Computed values

When hexagonal Zn2InGaO5 in P63/mmc is calculated with r2SCAN+SOC, the undoped electrical conductivity over relaxation time along the a axis at 900 K is 0.00017 ×10¹⁸ per Ω m s.
When Bi2Sb2Te3Se3 in R3m is calculated with r2SCAN+SOC (remark: The undoped crystal's own electrons and holes change the coefficient by 10 μV/K or more up to 10¹⁹ per cm³ at 300 K, up to 10²⁰ at 600 K and up to 10²⁰ at 900 K, and the second set's often at heavier doping and lower temperature too. Those values hang on the gap, and on giving electrons and holes the same relaxation time. r2SCAN usually makes a gap too narrow. HSE06 gives these bands a gap of 0.06 eV), the undoped electrical conductivity over relaxation time at 300 K is 0.20 ×10¹⁸ per Ω m s, the undoped electrical conductivity over relaxation time at 600 K is 1.5 ×10¹⁸ per Ω m s and the undoped electrical conductivity over relaxation time at 900 K is 3.3 ×10¹⁸ per Ω m s.
We ran r2SCAN+SOC on tetragonal Y2Cu2O2SeS in P4mm and found that its undoped electrical conductivity over relaxation time along the a axis at 900 K is 9.8e-05 ×10¹⁸ per Ω m s and its conductivity-to-relaxation-time ratio (undoped, c direction, 900 K) is 3.7e-05 ×10¹⁸ per Ω m s.
We ran r2SCAN+SOC on monoclinic Lu2MoO6 in C2/c and found that its intrinsic σ/τ along the most conductive axis at 900 K is 0.00011 ×10¹⁸ per Ω m s.
When tetragonal ZrOTe in P4/nmm is calculated with r2SCAN+SOC (remark: The undoped crystal's own electrons and holes change the coefficient by 10 μV/K or more up to 10¹⁸ per cm³ at 600 K and up to 10¹⁹ at 900 K, and the second set's often at heavier doping and lower temperature too. Those values hang on the gap, and on giving electrons and holes the same relaxation time. r2SCAN usually makes a gap too narrow. HSE06 gives these bands a gap of 1.04 eV), the undoped electrical conductivity over relaxation time at 300 K is 1.8e-05 ×10¹⁸ per Ω m s.
When orthorhombic ZnBeTe2 in Pmn21 is calculated with r2SCAN+SOC, the undoped electrical conductivity over relaxation time along the a axis at 900 K is 2.6e-05 ×10¹⁸ per Ω m s, the relaxation-time-normalized electrical conductivity of the undoped crystal parallel to the b axis at 900 K is 2.7e-05 ×10¹⁸ per Ω m s and the conductivity-to-relaxation-time ratio (undoped, c direction, 900 K) is 1.7e-05 ×10¹⁸ per Ω m s.
When YInSe2 in R-3m is calculated with HSE06+SOC, the undoped electrical conductivity over relaxation time along the a axis at 600 K is 0.00011 ×10¹⁸ per Ω m s, the undoped electrical conductivity over relaxation time along the a axis at 900 K is 0.0082 ×10¹⁸ per Ω m s, the conductivity-to-relaxation-time ratio (undoped, c direction, 600 K) is 0.00022 ×10¹⁸ per Ω m s and the conductivity-to-relaxation-time ratio (undoped, c direction, 900 K) is 0.015 ×10¹⁸ per Ω m s.
When perovskite SrTaO2N in I4/mcm is calculated with HSE06+SOC, the undoped electrical conductivity over relaxation time at 900 K is 7.8e-05 ×10¹⁸ per Ω m s.
When monoclinic Ca2Sb2S5 in P21/c is calculated with HSE06+SOC, the intrinsic σ/τ along the most conductive axis at 900 K is 8.4e-05 ×10¹⁸ per Ω m s and the second-largest eigenvalue of the σ/τ tensor at zero doping and 900 K is 4.1e-05 ×10¹⁸ per Ω m s.
When orthorhombic Ba5In4Te4S7 in Imm2 is calculated with r2SCAN+SOC, the relaxation-time-normalized electrical conductivity of the undoped crystal parallel to the b axis at 900 K is 6.6e-05 ×10¹⁸ per Ω m s.
When hexagonal ordered WSe1.5S0.5 in P-6m2 is calculated with r2SCAN+SOC (remark: The undoped crystal's own electrons and holes change the coefficient by 10 μV/K or more up to 10¹⁸ per cm³ at 600 K and up to 10¹⁹ at 900 K, and the second set's often at heavier doping and lower temperature too. Those values, of which some even have their sign reversed, hang on the gap, and on giving electrons and holes the same relaxation time. r2SCAN usually makes a gap too narrow. HSE06 gives these bands a gap of 0.77 eV), the conductivity-to-relaxation-time ratio (undoped, c direction, 300 K) is 7.7e-06 ×10¹⁸ per Ω m s, the conductivity-to-relaxation-time ratio (undoped, c direction, 600 K) is 0.0028 ×10¹⁸ per Ω m s and the conductivity-to-relaxation-time ratio (undoped, c direction, 900 K) is 0.027 ×10¹⁸ per Ω m s.
We ran HSE06+SOC on Cd2SnSiAs4 in I-42m and found that its undoped electrical conductivity over relaxation time at 300 K is 0.11 ×10¹⁸ per Ω m s, its undoped electrical conductivity over relaxation time at 600 K is 0.67 ×10¹⁸ per Ω m s and its undoped electrical conductivity over relaxation time at 900 K is 1.9 ×10¹⁸ per Ω m s.
When WSeS in P-6m2 is calculated with HSE06+SOC, the conductivity-to-relaxation-time ratio (undoped, c direction, 900 K) is 0.0013 ×10¹⁸ per Ω m s.
We ran HSE06+SOC on TlScS2 in P63/mmc and found that its undoped electrical conductivity over relaxation time at 600 K is 3.7e-05 ×10¹⁸ per Ω m s.
We ran r2SCAN+SOC on monoclinic La2GaN3 in C2/c and found that its intrinsic σ/τ along the most conductive axis at 900 K is 3e-05 ×10¹⁸ per Ω m s, its second-largest eigenvalue of the σ/τ tensor at zero doping and 900 K is 2.3e-05 ×10¹⁸ per Ω m s and its undoped σ/τ along the least conducting axis at 900 K is 1.9e-05 ×10¹⁸ per Ω m s.
We ran HSE06+SOC on alpha-PbO2 in Pbcn and found that its undoped electrical conductivity over relaxation time at 300 K is 0.028 ×10¹⁸ per Ω m s, its undoped electrical conductivity over relaxation time at 600 K is 0.79 ×10¹⁸ per Ω m s and its undoped electrical conductivity over relaxation time at 900 K is 2.9 ×10¹⁸ per Ω m s.
We ran r2SCAN+SOC on trigonal Ca3TeS2 in P-3m1 and found that its undoped electrical conductivity over relaxation time at 600 K is 1.7e-05 ×10¹⁸ per Ω m s.
We ran HSE06+SOC on tetragonal AuI in P42/ncm and found that its undoped electrical conductivity over relaxation time along the a axis at 900 K is 5.1e-05 ×10¹⁸ per Ω m s and its conductivity-to-relaxation-time ratio (undoped, c direction, 900 K) is 3.1e-05 ×10¹⁸ per Ω m s.
When AgPtAsS2 in Cmc21 is calculated with HSE06+SOC, the conductivity-to-relaxation-time ratio (undoped, c direction, 300 K) is 2.4e-06 ×10¹⁸ per Ω m s.
When hexagonal Hf2N2Se in P63/mmc is calculated with HSE06+SOC, the undoped electrical conductivity over relaxation time along the a axis at 600 K is 6.8e-06 ×10¹⁸ per Ω m s, the undoped electrical conductivity over relaxation time along the a axis at 900 K is 0.0013 ×10¹⁸ per Ω m s, the conductivity-to-relaxation-time ratio (undoped, c direction, 600 K) is 3.5e-06 ×10¹⁸ per Ω m s and the conductivity-to-relaxation-time ratio (undoped, c direction, 900 K) is 0.00054 ×10¹⁸ per Ω m s.
When 4H-Ge in P63/mmc is calculated with HSE06+SOC, the undoped electrical conductivity over relaxation time at 300 K is 3.4e-05 ×10¹⁸ per Ω m s, the undoped electrical conductivity over relaxation time at 600 K is 0.019 ×10¹⁸ per Ω m s and the undoped electrical conductivity over relaxation time at 900 K is 0.24 ×10¹⁸ per Ω m s.
When hexagonal Ca2Mg2CuP3 in P63/mmc is calculated with r2SCAN+SOC (remark: The undoped crystal's own electrons and holes change the coefficient by 10 μV/K or more up to 10¹⁹ per cm³ at 900 K, and the second set's often at heavier doping and lower temperature too. Those values hang on the gap, and on giving electrons and holes the same relaxation time. r2SCAN usually makes a gap too narrow. HSE06 gives these bands a gap of 1.15 eV), the undoped electrical conductivity over relaxation time at 600 K is 0.0080 ×10¹⁸ per Ω m s and the undoped electrical conductivity over relaxation time at 900 K is 0.15 ×10¹⁸ per Ω m s.
When orthorhombic IrS2 in Pnma is calculated with r2SCAN+SOC (remark: The undoped crystal's own electrons and holes change the coefficient by 10 μV/K or more up to 10¹⁸ per cm³ at 600 K and up to 10²⁰ at 900 K, and the second set's often at heavier doping and lower temperature too. Those values hang on the gap, and on giving electrons and holes the same relaxation time. r2SCAN usually makes a gap too narrow. HSE06 gives these bands a gap of 1.11 eV), the undoped electrical conductivity over relaxation time along the a axis at 300 K is 2.4e-05 ×10¹⁸ per Ω m s, the relaxation-time-normalized electrical conductivity of the undoped crystal parallel to the b axis at 300 K is 3.1e-05 ×10¹⁸ per Ω m s, the relaxation-time-normalized electrical conductivity of the undoped crystal parallel to the b axis at 600 K is 0.037 ×10¹⁸ per Ω m s, the relaxation-time-normalized electrical conductivity of the undoped crystal parallel to the b axis at 900 K is 0.49 ×10¹⁸ per Ω m s, the conductivity-to-relaxation-time ratio (undoped, c direction, 300 K) is 1.3e-05 ×10¹⁸ per Ω m s and the conductivity-to-relaxation-time ratio (undoped, c direction, 600 K) is 0.017 ×10¹⁸ per Ω m s.
When trigonal Mg2Al2Te2Se3 in P-3m1 is calculated with r2SCAN+SOC, the undoped electrical conductivity over relaxation time along the a axis at 900 K is 3.3e-05 ×10¹⁸ per Ω m s and the conductivity-to-relaxation-time ratio (undoped, c direction, 900 K) is 2.9e-06 ×10¹⁸ per Ω m s.